Computed values

With r²SCAN+DMFT at 600 K, we obtain for tetragonal Ti4O5 (I4/m, No. 87) (double counting: following, kelvin: 600) a magnetic ions' share of the states at the poorer edge of the gap by DMFT, taken as 0 if there is no gap or a wide band sets it of 0.00 %.

Calculations on cubic NiMg3O4 (Pm-3m, No. 221) (double counting: following, kelvin: 600) with r²SCAN+DMFT at 600 K yield a magnetic ions' share of the states at the poorer edge of the gap by DMFT, taken as 0 if there is no gap or a wide band sets it of 47 %.

With r²SCAN+DMFT at 600 K, we obtain for Ba2Nb3O9 (P-3m1) (double counting: following, kelvin: 600) a magnetic ions' share of the states at the poorer edge of the gap by DMFT, taken as 0 if there is no gap or a wide band sets it of 0.00 %.

With r²SCAN+DMFT at 600 K, we obtain for monoclinic VCrRbO3F3 (P21/m, No. 11) (double counting: following, kelvin: 600) a magnetic ions' share of the states at the poorer edge of the gap by DMFT, taken as 0 if there is no gap or a wide band sets it of 7 %.

With r²SCAN+DMFT at 600 K, we obtain for orthorhombic CuSrO2 (double counting: following, kelvin: 600) a magnetic ions' share of the states at the poorer edge of the gap by DMFT, taken as 0 if there is no gap or a wide band sets it of 44 %.

Calculations on NiTe2O5 (Pnma) (double counting: following, kelvin: 600) with r²SCAN+DMFT at 600 K yield a magnetic ions' share of the states at the poorer edge of the gap by DMFT, taken as 0 if there is no gap or a wide band sets it of 1 %.

Calculations on tetragonal WV5Si2 (P-4m2, No. 115) (double counting: fixed, kelvin: 600) with r²SCAN+DMFT at 600 K with a fixed double counting yield a magnetic ions' share of the states at the poorer edge of the gap by DMFT, taken as 0 if there is no gap or a wide band sets it of 0.00 %.